First-principles data

rhombohedral Ta2NbWC3 in R3m, rhombohedral, Cr-on-Nb substitution (CrNb), 1/4 substitution / r2SCAN meta-GGA / lattice constant a: 3.092 Å / lattice constant c: 30.19 Å / mean distance from the doped site to its 6 nearest neighbours: 2.174 Å / change in volume per atom: -1.087 %
Y2FeCo3Si4 in P-4m2 / r2SCAN meta-GGA / lattice constant a: 3.881 Å / lattice constant c: 9.630 Å
orthorhombic Ta7Mo in Pmmm, orthorhombic, W-on-Ta substitution (WTa) (site 4 of 5), 1/28 substitution / r2SCAN meta-GGA / lattice constant a: 3.280 Å / lattice constant b: 4.641 Å / lattice constant c: 9.268 Å / mean distance from the doped site to its 14 nearest neighbours: 3.015 Å / change in volume per atom: -0.452 %
GaS in R-3m, Si substituting for S, 1 in 14 / r²SCAN+rVV10 / lattice constant a: 3.635 Å / lattice constant c: 22.76 Å / mean distance from the doped site to its 3 nearest neighbours: 2.325 Å / change in volume per atom: 0.445 %